With r²SCAN+rVV10, we obtain for Y$_{6}$RhBi$_{2}$ (P-62m, No. 189) a heat of formation of -0.8 eV atom⁻¹.